formula; case; functional; vacuum-aligned highest occupied eigenvalue of the slab in the final state without any gas-phase product [eV]; E_LUMO − E_vac of the slab after reaction, with any gaseous byproduct removed [eV]; reaction-induced change in the cell's outward surface dipole, with any gaseous byproduct removed, relative to the surface before the step [e Å]
α-cristobalite SiO2(101) surface with 4.9 single silanol groups/nm²; "reaction O-La(C5H5)2* + H2O → O-La(C5H5)(OH)* + CpH (co-reactant's ligand exchange; following O-H* + LaCp3 → O-La(C5H5)2* + CpH; the grafted La is bonded to two O and two OH of the surface), 1.63 nm² cell"; r²SCAN+rVV10; -5.72; -1.46; 0.16